{"compound": "hexagonal MoS2(0001)/orthorhombic SrCaGe(001)", "method": "r2SCAN+rVV10 with HSE06 band edges", "valence band offset (MoS2 relative to SrCaGe) [eV]": -0.99, "conduction band offset (MoS2 relative to SrCaGe) [eV]": -0.40}
{"compound": "tetragonal BaO2(110)/tetragonal Sr4As2O(110)", "method": "r2SCAN+rVV10 with HSE06 band edges", "valence band offset (BaO2 relative to Sr4As2O) [eV]": -2.94, "conduction band offset (BaO2 relative to Sr4As2O) [eV]": -0.83}
{"compound": "cubic ZnTe(110)/cubic Cu3TaS4(110)", "method": "r2SCAN+rVV10 with HSE06 band edges", "valence band offset (ZnTe relative to Cu3TaS4) [eV]": 0.66, "conduction band offset (ZnTe relative to Cu3TaS4) [eV]": -0.16}
{"compound": "B1 LiF(100)/cubic GaP(100)", "method": "r2SCAN+rVV10 with HSE06 band edges", "valence band offset (LiF relative to GaP) [eV]": -5.47, "conduction band offset (LiF relative to GaP) [eV]": 4.17}
{"compound": "Pmc21 AlGaN2(010) [wurtzite (10-10)] on P63/mmc MoTe2(0001)", "method": "r2SCAN+rVV10 with HSE06 band edges", "valence band offset (AlGaN2 relative to MoTe2) [eV]": -1.60, "conduction band offset (AlGaN2 relative to MoTe2) [eV]": 1.58}
{"compound": "orthorhombic Y3TaO7(010)/tetragonal WO3(001)", "method": "r2SCAN+rVV10 with HSE06 band edges", "valence band offset (Y3TaO7 relative to WO3) [eV]": 0.84, "conduction band offset (Y3TaO7 relative to WO3) [eV]": 4.25}
{"compound": "chalcopyrite MgGeP2(101)/tetragonal AgAlSe2(101), coincidence cell 3", "method": "r2SCAN+rVV10 with HSE06 band edges", "remark": "this method missed its lab check", "valence band offset (MgGeP2 relative to AgAlSe2) [eV]": 0.33, "conduction band offset (MgGeP2 relative to AgAlSe2) [eV]": 0.11}
{"compound": "cubic Rb2PtCl6(111)/monoclinic MnPS3(001)", "method": "r2SCAN+rVV10 with HSE06 band edges", "valence band offset (Rb2PtCl6 relative to MnPS3) [eV]": -0.73, "conduction band offset (Rb2PtCl6 relative to MnPS3) [eV]": -0.70}
{"compound": "trigonal BeF2(10-11)/cubic CsCl(110)", "method": "r2SCAN+rVV10 with HSE06 band edges", "valence band offset (BeF2 relative to CsCl) [eV]": -5.40, "conduction band offset (BeF2 relative to CsCl) [eV]": -0.92}
{"compound": "tetragonal InGaAs2(100) [zincblende (110)]/tetragonal CuInSe2(110)", "method": "DFT-HSE06", "remark": "not checked against measurements", "valence band offset (InGaAs2 relative to CuInSe2) [eV]": 0.26, "conduction band offset (InGaAs2 relative to CuInSe2) [eV]": 0.11}
{"compound": "I41/amd CaCrO4(100) on Fm-3m Rb2SnCl6(111)", "method": "r2SCAN+rVV10 with HSE06 band edges", "valence band offset (CaCrO4 relative to Rb2SnCl6) [eV]": -0.08, "conduction band offset (CaCrO4 relative to Rb2SnCl6) [eV]": -0.29}
{"compound": "orthorhombic GeSe(100)/hexagonal WSe2(0001)", "method": "r2SCAN+rVV10 with HSE06 band edges", "valence band offset (GeSe relative to WSe2) [eV]": 0.30, "conduction band offset (GeSe relative to WSe2) [eV]": 0.21}